crystal, symmetry, theory, remark, net moment [μB per atom]
Mn23C6, Fm-3m, r2SCAN, doubtful, 1.07